DFT results

[DFT (r2SCAN)] interstitial H in the Si4O5N2/Si(001) interface region, 5.5 Å into the Si from interface 1, bonded to 2 Si at charge +1, bonded to 1 Si at charge -1, Fermi level at the VBM of Si, against H2 molecules (remark: one site in one model; not checked against measurements): E^f (q = +1) = 0.91 eV, E^f (q = 0) = 1.50 eV